Computed values

formula  case  method  remark  result
amorphous InGaZnO4 (cooled at 3 K/ps)  O atom (bonded to 2 In, 1 Ga and 1 Zn; 3.96 Å from the defect) at interstitial H (charge +1; as a hydroxyl; nearest metals Ga at 2.5 Å, Ga at 2.6 Å, In at 2.6 Å, In at 2.7 Å and In at 2.7 Å)  r2SCAN  such values missed their lab check; a learned potential made the glass; the sign means little, as η is near 1  ¹⁷O C_Q -3.21 MHz; ηQ 1
a-InZnO (In:Zn = 5:1)  O atom (bonded to 3 In and 1 Zn; 3.37 Å from the defect) at an O vacancy (charge +2; the missing O was bonded to 4 In; nearest metals In at 2.1 Å, In at 2.2 Å, In at 2.4 Å, In at 2.8 Å and In at 3.6 Å)  HSE06 on r2SCAN geometries  such values missed their lab check; a learned potential made the glass  ¹⁷O C_Q -2.51 MHz
amorphous mixed oxide of indium, gallium and zinc in the atomic proportions 1:3:6  O atom (bonded to 1 Ga and 2 Zn at 1.80 to 1.89 Å), defect-free, melt-quenched sample 2  HSE06 on r2SCAN geometries  such values missed their lab check; a learned potential made the glass  ¹⁷O C_Q 3.28 MHz
amorphous mixed oxide of indium, gallium and zinc in the atomic proportions 3:1:2  O atom (bonded to 3 In and 1 Ga at 1.89 to 2.32 Å), defect-free, melt-quenched sample 6  r2SCAN with semicore states  such values missed their lab check; a learned potential made the glass  ¹⁷O C_Q 1.61 MHz
amorphous mixed oxide of indium, gallium and zinc in the atomic proportions 2:2:1  O atom (bonded to 2 In, 1 Ga and 1 Zn at 1.87 to 2.61 Å), defect-free, melt-quenched sample 8  r2SCAN with semicore states  such values missed their lab check; a learned potential made the glass  ¹⁷O C_Q -2.77 MHz
a-GaZnO (Ga:Zn = 1:2)  O atom (bonded to 2 Ga and 2 Zn at 1.85 to 2.17 Å), defect-free, melt-quenched sample 2  r2SCAN with semicore states  such values missed their lab check; a learned potential made the glass  ¹⁷O C_Q -2.76 MHz
a-GaZnO (Ga:Zn = 2:1)  O atom (bonded to 2 Ga and 1 Zn; 3.79 Å from the defect) at interstitial H (charge +1; as a hydroxyl; nearest metals Ga at 2.4 Å, Ga at 2.5 Å, Zn at 2.8 Å, Zn at 2.9 Å and Zn at 3.3 Å)  r2SCAN  such values missed their lab check; a learned potential made the glass; includes a lasting rearrangement of the glass; the sign means little, as η is near 1  ¹⁷O C_Q 4.85 MHz; ηQ 0.91
amorphous mixed oxide of indium, gallium and zinc in the atomic proportions 1:3:2  O atom (bonded to 1 In, 1 Ga and 1 Zn; 2.79 Å from the defect) at an O vacancy holding one H (charge -1; as H on metal; the missing O was bonded to 2 Ga and 1 Zn; nearest metals Zn at 1.2 Å, Ga at 1.8 Å, Ga at 2.2 Å, Zn at 3.1 Å and Zn at 3.6 Å)  r2SCAN  such values missed their lab check; a learned potential made the glass; metals trap two of the electrons, and in HSE06 such forms are almost never as stable as charge +1; includes a lasting rearrangement of the glass  ¹⁷O C_Q 4.46 MHz; ηQ 0.37
a-InZnO (In:Zn = 1:1)  O atom (bonded to 3 In and 1 Zn at 2.06 to 2.36 Å), defect-free, melt-quenched sample 2  r2SCAN  such values missed their lab check; a learned potential made the glass  ¹⁷O C_Q 1.79 MHz; ηQ 0.87
amorphous Ga-Zn oxide (Ga:Zn = 5:1)  O atom (bonded to 3 Ga and 1 Zn; to 2 Ga and 1 Zn without the defect; 2.32 Å from the defect) at interstitial H (charge +1; as a hydroxyl; nearest metals Ga at 2.3 Å, Ga at 2.4 Å, Ga at 2.5 Å, Ga at 2.5 Å and Ga at 3.1 Å)  HSE06 on r2SCAN geometries  such values missed their lab check; a learned potential made the glass; the sign means little, as η is near 1  ¹⁷O C_Q -2.35 MHz
amorphous mixed oxide of indium, gallium and zinc in the atomic proportions 2:1:1  O atom (bonded to 3 In and 1 Zn; 2.63 Å from the defect) at interstitial H (charge -1; as a hydroxyl; nearest metals Zn at 2.3 Å, In at 2.6 Å, In at 2.7 Å, In at 3.0 Å and In at 3.0 Å)  LAK on r2SCAN geometries  such values missed their lab check; a learned potential made the glass; it may ionize in a larger cell; metals trap two of the electrons, and in HSE06 such forms are almost never as stable as charge +1  ¹⁷O C_Q -1.93 MHz
amorphous mixed oxide of indium, gallium and zinc in the atomic proportions 1:1:2  O atom (bonded to 1 In, 1 Ga and 2 Zn; 3.54 Å from the defect) at an O vacancy holding one H (charge +1; as H on metal; the missing O was bonded to 2 In and 2 Zn; nearest metals Zn at 1.9 Å, In at 2.1 Å, In at 2.5 Å, Zn at 3.0 Å and Ga at 3.4 Å)  HSE06 on r2SCAN geometries  such values missed their lab check; a learned potential made the glass; the sign means little, as η is near 1  ¹⁷O C_Q -3.59 MHz
a-GaZnO (Ga:Zn = 1:1)  O atom (bonded to 2 Ga and 1 Zn; 3.79 Å from the defect) at interstitial H (charge -1; as a hydroxyl; nearest metals Ga at 2.4 Å, Zn at 2.4 Å, Ga at 2.7 Å, Ga at 2.8 Å and Ga at 2.8 Å)  HSE06 on r2SCAN geometries  such values missed their lab check; a learned potential made the glass; metals trap two of the electrons, and in HSE06 such forms are almost never as stable as charge +1; includes a lasting rearrangement of the glass  ¹⁷O C_Q 5.67 MHz
amorphous mixed oxide of indium, gallium and zinc in the atomic proportions 10:1:1  O atom (bonded to 4 In; 3.87 Å from the defect) at an O vacancy (charge 0; the missing O was bonded to 2 In and 1 Ga; nearest metals In at 1.7 Å, In at 1.8 Å, Ga at 2.2 Å, In at 3.6 Å and Zn at 3.8 Å)  r2SCAN  such values missed their lab check; a learned potential made the glass; it may ionize in a larger cell  ¹⁷O C_Q 1.49 MHz; ηQ 0.35
amorphous Ga2O3  O atom (bonded to 3 Ga; 2.68 Å from the defect) at an O vacancy holding two H (charge 0; as two H on metals; the missing O was bonded to 4 Ga; nearest metals Ga at 1.8 Å, Ga at 2.1 Å, Ga at 2.2 Å, Ga at 2.3 Å and Ga at 3.2 Å)  r2SCAN  such values missed their lab check; a learned potential made the glass  ¹⁷O C_Q 6.27 MHz; ηQ 0.33
amorphous mixed oxide of indium, gallium and zinc in the atomic proportions 3:1:1  O atom (bonded to 3 In and 1 Ga at 2.10 to 2.27 Å), defect-free, melt-quenched sample 1  r2SCAN  such values missed their lab check; a learned potential made the glass  ¹⁷O C_Q -1.09 MHz; ηQ 0.10